HfSc5Au8 [#65]
functional: r2SCAN
mean distance from Hf to its 5 nearest neighbours: 2.896 Å